Calculated properties

We ran PBEsol on HSE06 geometries on Ir on C's site in C [Fd-3m] (charge 0, spin 1/2, about C3v symmetry) and found that its net unpaired spin on all carbon atoms combined is 0.73 electrons and its net unpaired spin on all iridium atoms combined is 0.27 electrons. When F on C's site next to vanadium (V, which isn't a vacancy) on Si's site in 4H-SiC [P63mc] (4H polytype, charge +3, spin 1/2, on the quasi-cubic site of C and the quasi-cubic site of Si, about C1 symmetry) is calculated with r2SCAN on HSE06 geometries, the net unpaired spin on all carbon atoms combined is 0.02 electrons, the net unpaired spin on all fluorine atoms combined is 0.00 electrons, the net unpaired spin on all silicon atoms combined is 0.05 electrons and the net unpaired spin on all vanadium atoms combined is 0.93 electrons. When the Mg–C complex (Mg$_{\mathrm{Si}}$–C$_{\mathrm{Si}}$) in beta-Si$_3$N$_4$ [P6$_3$/m] (charge -1, spin 1/2, about C1 symmetry) is calculated with DD-PBE0 on HSE06 geometries, the net unpaired spin on all carbon atoms combined is 0.00 electrons, the net unpaired spin on all magnesium atoms combined is 0.00 electrons, the net unpaired spin on all nitrogen atoms combined is 0.98 electrons and the net unpaired spin on all silicon atoms combined is 0.02 electrons. When the S–C complex (S$_{\mathrm{O}}$–C$_{\mathrm{O}}$) in monoclinic HfO$_2$ (charge +1, spin 1/2, on the O site with 3 Hf at a mean 2.08 Å and the O site with 3 Hf at a mean 2.08 Å, about C1 symmetry) is calculated with HSE06 hybrid DFT, the net unpaired spin on all carbon atoms combined is 0.63 electrons, the net unpaired spin on all hafnium atoms combined is 0.11 electrons, the net unpaired spin on all oxygen atoms combined is 0.15 electrons and the net unpaired spin on all sulfur atoms combined is 0.11 electrons. We ran PBEsol on HSE06 geometries on the Zr–C complex (Zr$_{\mathrm{Si}}$–C$_{\mathrm{Si}}$) in quartz (SiO$_2$) [P3$_2$21] (charge +1, spin 1/2, about C1 symmetry) and found that its net unpaired spin on all carbon atoms combined is 0.00 electrons, its net unpaired spin on all oxygen atoms combined is 1.01 electrons, its net unpaired spin on all silicon atoms combined is -0.01 electrons and its net unpaired spin on all zirconium atoms combined is 0.00 electrons.